compound & space group & case & method & ordering energy from a machine-learning potential, with cells relaxed by the potential rather than by DFT [meV per atom] \\
\hline
Mg2Ni5In3 & R-3m & pair: In Mg & a learned potential, in random cells that it relaxed and DFT didn't & 27 \\
ScMnBe4 intermetallic & F-43m & pair: Mn Sc & a learned potential, in random cells that it relaxed and DFT didn't & 60 \\